- Hf2Se4Te2Ti (Cm): MS-B86bl density of states within about 0.2 eV of the Fermi energy 0.216 states/eV per atom
- Ba2Pt4GeSb3 (P-4m2): LDA (remark: doubtful) density of states within about 0.2 eV of the Fermi energy 0.566 states/eV per atom
- IrS2Ti6 (P-62m): r2SCAN density of states within about 0.2 eV of the Fermi energy 0.530 states/eV per atom
- C3SiTa3Ti (R3m): PBEsol density of states within about 0.2 eV of the Fermi energy 0.441 states/eV per atom
- Hf3MoN3 (R3m), at 6 GPa: r2SCAN density of states within about 0.2 eV of the Fermi energy 0.682 states/eV per atom
- Au2Cu2Ni5 (Immm): BEEF-vdW density of states within about 0.2 eV of the Fermi energy 1.271 states/eV per atom, spin polarization around the Fermi energy -61.81 %, maximum spin magnetic moment on a single atom 0.375 μB
- MnS2Te (R-3m), -1% isotropic strain within the (0001) plane: HSE06 density of states within about 0.2 eV of the Fermi energy 0.432 states/eV per atom, spin polarization around the Fermi energy 37.00 %, maximum spin magnetic moment on a single atom 3.751 μB
- BiNaO6RuSb (R3): r2SCAN density of states within about 0.2 eV of the Fermi energy 0.431 states/eV per atom, spin polarization around the Fermi energy -100 %, maximum spin magnetic moment on a single atom 0.819 μB
- Co3IrZr2 (R-3m): N12 density of states within about 0.2 eV of the Fermi energy 1.223 states/eV per atom
- Lu4NO3 (Pm-3m): PBEsol density of states within about 0.2 eV of the Fermi energy 0.301 states/eV per atom, modulus of rigidity (Hill average) 105.3 GPa, isotropic Young's modulus in the Voigt–Reuss–Hill (VRH) scheme 262.2 GPa, elastic stiffness c11 380.4 GPa, elastic stiffness c12 66.98 GPa, elastic stiffness c44 80.25 GPa
- HfIn2Rh4Si (P4/mmm), +2% (001) biaxial strain, out-of-plane dimension fixed: r2SCAN density of states within about 0.2 eV of the Fermi energy 0.506 states/eV per atom, energy relative to the unstrained structure 15.09 meV per atom, average in-plane normal stress (+ tensile, − compressive) 7.411 GPa
- YPd5Al2 (I4/mmm): WC density of states within about 0.2 eV of the Fermi energy 0.270 states/eV per atom
- AuCo3Sn6 (R-3m): PBEsol density of states within about 0.2 eV of the Fermi energy 0.546 states/eV per atom, modulus of rigidity (Hill average) 47.42 GPa, isotropic Young's modulus in the Voigt–Reuss–Hill (VRH) scheme 124.6 GPa, elastic stiffness c11 163.9 GPa, elastic stiffness c12 86.04 GPa, elastic stiffness c13 81.81 GPa
- FeSe2Tl (C2/m): vdW-DF (remark: not the ground state; doubtful) density of states within about 0.2 eV of the Fermi energy 0.665 states/eV per atom
- Mg4Rh2PtAu (R-3m): PBEsol+SOC density of states within about 0.2 eV of the Fermi energy 0.177 states/eV per atom
- MoZn4Cd2 (I4/mmm): r2SCAN (remark: doubtful: the average over energy may be far from the value at the Fermi level itself, and can even change the other way) density of states within about 0.2 eV of the Fermi energy 0.614 states/eV per atom
- A15 SnTa3, 2 GPa: PBEsol density of states within about 0.2 eV of the Fermi energy 1.154 states/eV per atom
- MnSe4Si (C2/m): PBEsol density of states within about 0.2 eV of the Fermi energy 0.218 states/eV per atom, spin polarization around the Fermi energy 1.19 %, maximum spin magnetic moment on a single atom 3.187 μB
- Hf3NTa (Pm-3m): TM density of states within about 0.2 eV of the Fermi energy 0.540 states/eV per atom
- Ti2GaN (P63/mmc), +2.25% uniaxial strain along [0001], other dimensions held: HSE06 density of states within about 0.2 eV of the Fermi energy 0.304 states/eV per atom, energy relative to the unstrained structure 5.775 meV per atom, uniaxial stress (+ tensile, − compressive) 6.606 GPa
- Rh7Ti (Fm-3m), +1% isotropic strain within the (110) plane: WC (remark: doubtful: the k-mesh, or the interpolation on it, may be too coarse) density of states within about 0.2 eV of the Fermi energy 0.917 states/eV per atom
- Li2P2Sn (P-3m1): MS-B86bl density of states within about 0.2 eV of the Fermi energy 0.075 states/eV per atom
- AlCoTa (P-62m): WC density of states within about 0.2 eV of the Fermi energy 0.509 states/eV per atom
- MnRu5Si4 (P4/mmm): mBEEF (remark: not the ground state) density of states within about 0.2 eV of the Fermi energy 0.335 states/eV per atom, maximum spin magnetic moment on a single atom 3.766 μB